Formula & Symmetry & Functional & Energy required to release solid arsenic [eV per As atom] \\
\hline
Li$_{3}$LaAs$_{2}$ & P-3m1 & r2SCAN+rVV10 & 3.34 \\